Calculated properties

Compound; Space group; Case; Functional; Minimum P–N interatomic distance in charge state -2 [angstrom]; P off-site displacement, q = -2 [angstrom]
GaAl7N8; Cm; P on Ga's site, an ordered alloy; DD-RSH-CAM; 1.82; 0.59